First-principles data

## rutile TiO2
r²SCAN+D3(BJ)-ATM results
wavenumber of the lowest-lying optical phonon at the Brillouin zone centre (negative if imaginary): 85.00 cm^-1
one-third of the trace of the high-frequency dielectric tensor: 6.992
long-wavelength index of refraction (isotropic average): 2.644
linear birefringence (e-ray index minus o-ray index): 0.224
measured: electronic permittivity 7.37 (rutile, weighted mean over directions), refractive index 2.71 (rutile, at 500 nm), size of the birefringence 0.29 (rutile, at 589 nm, uniaxial positive)

## 3R-MoSe2, uniaxial strain ε = -3% along [11-20]
GFN1-xTB (tight binding) results
remark: doubtful: it relaxed to a cell whose proportions differ from the given one's by over 8%
wavenumber of the lowest-lying optical phonon at the Brillouin zone centre (negative if imaginary): 130.1 cm^-1

## trigonal NbW5 (#164)
HSE06 results
wavenumber of the lowest-lying optical phonon at the Brillouin zone centre (negative if imaginary): 159.7 cm^-1

## hexagonal YbHgSn (#186), under biaxial strain of -1% in the (0001) plane
r2SCAN results
wavenumber of the lowest-lying optical phonon at the Brillouin zone centre (negative if imaginary): 54.57 cm^-1